1. bare Pt(111) slab, one impact of a neutral 6.8 eV Xe atom, incident at 30° from the normal, on a line that passes 0.41 Å from Pt at the top and 0.81 Å from Pt 2.3 Å below the top, slab at 0 K: r²SCAN molecular dynamics (remark: not checked against measurements; one trajectory, not a mean) number of substrate bonds left broken 0.00
2. bare monoclinic HfO2(-111), one impact of a neutral 50 eV Ne atom, incident along the normal, aimed at a point 0.1 Å from the highest Hf atom, on a line that passes 1.69 Å from O at the top and 0.10 Å from Hf 0.9 Å below the top, slab at 0 K: r²SCAN molecular dynamics (remark: not checked against measurements; the pseudopotentials make the closest collision's repulsion too high; one trajectory, not a mean) number of the slab's bonds left broken (between the atoms that remain, after relaxing) 0.00
3. graphite(0001), one impact of a neutral 30 eV Ar atom, incident along the normal, aimed at a point 0.1 Å from the middle of the widest gap between the top atoms, on a line that passes 1.32 Å from C at the top and 1.36 Å from C at the top, slab at 0 K: RPBE molecular dynamics (remark: not checked against measurements; the slab relaxed to another structure in this functional; one trajectory, not a mean) number of substrate bonds left broken 0.00
4. a-SiO<sub>2</sub> with 1.4 free OH/nm², one impact of a neutral 5 eV H atom, incident along the normal, aimed at a point 0.1 Å from the highest Si atom, on a line that passes 1.28 Å from O at the top and 1.96 Å from H 0.1 Å above the top, slab at 0 K: r²SCAN molecular dynamics (remark: not checked against measurements; one trajectory, not a mean; a learned potential made the glass) number of substrate bonds left broken 0.00
5. bare W(100) slab, one impact of a neutral 8 eV He atom, incident along the normal, on a line that passes 0.55 Å from W at the top and 1.49 Å from W 1.5 Å below the top, slab at 0 K: r²SCAN molecular dynamics (remark: not checked against measurements; one trajectory, not a mean) number of substrate bonds left broken 0.00
6. Si(100)-(2×1):Cl with one Cl per dimer Si atom, one impact of a neutral 50 eV Ar atom, incident along the normal, on a line that passes 0.51 Å from Cl 1.9 Å above the top and 0.27 Å from Si at the top, slab at 0 K: r²SCAN molecular dynamics (remark: not checked against measurements; one trajectory, not a mean) number of the slab's bonds left broken (between the atoms that remain, after relaxing) 3, number of new bonds in the slab (between the atoms that remain, after relaxing) 3